First-principles data

Within r2SCAN meta-GGA, a Zn atom (bonded to 4 O; 3.88 Å from the defect) at interstitial H (charge -1; as a hydroxyl; nearest metals In at 2.5 Å, In at 2.7 Å, Zn at 2.8 Å, In at 2.8 Å and In at 3.1 Å) in amorphous InGaZnO4 of low density (5.24 g/cm³) (remark: such values missed their lab check; a learned potential made the glass; metals trap two of the electrons, and in HSE06 such forms are almost never as stable as charge +1; includes a lasting rearrangement of the glass) is found to have a ⁶⁷Zn NQCC (C_Q) of -28.9 MHz and an electric field gradient asymmetry parameter of 0.67.